DFT results

Within a mean-field microkinetic model on r²SCAN+rVV10//rev-vdW-DF2 (worse than guessing on published processes), thermal ALD of Ru on Ru(0001) from Ru(N,N'-dimethylacetamidinate)2(CO)₂, followed by Al(CH₃)₃ (doses: 10 Pa for 2 s then 100 Pa for 10 s, with 5 s purges, Me-amd: N,N'-dimethylacetamidinate) (remark: this model missed its lab check; the model has no sink for the precursor's carbon, so any that stays limits growth; no growth of Ru, with solid C favoured; that may be false, as this functional puts deposition too far uphill; not yet steady) is found to have a net Ru growth per cycle (300 °C) of 0.00 atoms/nm².